First-principles data

Crystal; Case; Theory; Remark; Result
gaseous Mo(NtBu)Me; name: (tert-butylimido)(methyl)molybdenum; CCSD(T)//ωB97X-D3(BJ); not checked against measurements; "first vertical ionization energy 7.29 eV; adiabatic ionization potential 6.33 eV; electron affinity (vertical) 0.86 eV; adiabatic electron affinity Eea 0.97 eV; first VDE of the corresponding monoanion 0.94 eV"
gaseous V(OH)(OEt)3; name: triethoxo(hydroxo)vanadium; ωB97M-V//ωB97X-D3(BJ); not checked against measurements; "first vertical ionization energy 7.84 eV; adiabatic ionization potential 7.06 eV; electron affinity (vertical) 0.51 eV; adiabatic electron affinity Eea 1.51 eV; first VDE of the corresponding monoanion 2.26 eV"
gaseous S(NEt2)2; name: bis(diethylamido)sulfur; B2GP-PLYP-D3(BJ)//ωB97X-D3(BJ); not checked against measurements; "first vertical ionization energy 8.04 eV; adiabatic ionization potential 6.86 eV"
gaseous Co(MeCp)(C4H6); name: (butadiene)(methylcyclopentadienyl)cobalt; B2GP-PLYP-D3(BJ)//ωB97X-D3(BJ); "not checked against measurements; the double hybrid and the other functionals disagree; spin-contaminated"; "first vertical ionization energy 7.99 eV; adiabatic ionization potential 7.71 eV"
gaseous Cr(CO)4(NMe3); name: tetracarbonyl(trimethylamine)chromium; B2GP-PLYP-D3(BJ)//ωB97X-D3(BJ); "not checked against measurements; the double hybrid and the other functionals disagree; this method's vertical and adiabatic electronic energies are in an impossible order, so at least one is poor"; first vertical ionization energy 8.20 eV
gaseous Ti(vinyl)(NMe2)3; name: tris(dimethylamido)(vinyl)titanium; ωB97M-V//ωB97X-D3(BJ); not checked against measurements; "first vertical ionization energy 7.90 eV; adiabatic ionization potential with rearrangement of the cation 7.07 eV; adiabatic electron affinity Eea 0.62 eV; first VDE of the corresponding monoanion 1.17 eV"
gaseous Ge(MeCp)2; name: bis(methylcyclopentadienyl)germanium; r²SCAN-D4//ωB97X-D3(BJ); not checked against measurements; "first vertical ionization energy 7.31 eV; adiabatic ionization potential with rearrangement of the cation 6.86 eV; adiabatic electron affinity (rearranged anion) 0.40 eV; VDE of the anion after isomerisation 1.42 eV"
gaseous PtCpMe3; name: (cyclopentadienyl)trimethylplatinum; ωB97M-V//ωB97X-D3(BJ); not checked against measurements; "first vertical ionization energy 8.02 eV; adiabatic ionization potential 7.72 eV; adiabatic electron affinity (rearranged anion) 0.30 eV; VDE of the anion after isomerisation 2.92 eV"
gaseous Sc(iPr)Cl2; name: dichloro(isopropyl)scandium; r²SCAN-D4//ωB97X-D3(BJ); not checked against measurements; "first vertical ionization energy 8.49 eV; adiabatic ionization potential with rearrangement of the cation 7.71 eV; electron affinity (vertical) 0.76 eV; adiabatic electron affinity (rearranged anion) 1.15 eV; VDE of the anion after isomerisation 1.57 eV"
gaseous PdCl2(cod); name: dichloro(1,5-cyclooctadiene)palladium; ωB97M-V//ωB97X-D3(BJ); not checked against measurements; "first vertical ionization energy 9.10 eV; adiabatic ionization potential 8.59 eV; electron affinity (vertical) 1.27 eV; adiabatic electron affinity (rearranged anion) 2.13 eV; VDE of the anion after isomerisation 3.38 eV"
gaseous CoBr(CO)3; name: bromotricarbonylcobalt; CCSD(T)//ωB97X-D3(BJ); "not checked against measurements; a ground state's spin is unsure"; "first vertical ionization energy 8.90 eV; adiabatic ionization potential 8.55 eV"
gaseous BCpMe2; name: (cyclopentadienyl)dimethylborane; r²SCAN-D4//ωB97X-D3(BJ); not checked against measurements; "first vertical ionization energy 8.21 eV; adiabatic ionization potential 7.82 eV; adiabatic electron affinity Eea 0.25 eV; first VDE of the corresponding monoanion 0.74 eV"
gaseous MgCp2(NH3); name: amminebis(cyclopentadienyl)magnesium; ωB97M-V//ωB97X-D3(BJ); not checked against measurements; "first vertical ionization energy 7.53 eV; adiabatic ionization potential 7.15 eV"
gaseous Mg(tBu)2; name: bis(tert-butyl)magnesium; ωB97M-V//ωB97X-D3(BJ); not checked against measurements; "first vertical ionization energy 7.30 eV; adiabatic ionization potential 6.85 eV; adiabatic electron affinity Eea 0.32 eV; first VDE of the corresponding monoanion 0.70 eV"
gaseous WI6; name: tungsten hexaiodide; CCSD(T)//ωB97X-D3(BJ); "not checked against measurements; the neutral has a lower form"; "first vertical ionization energy 8.36 eV; adiabatic ionization potential with rearrangement of the cation 7.28 eV"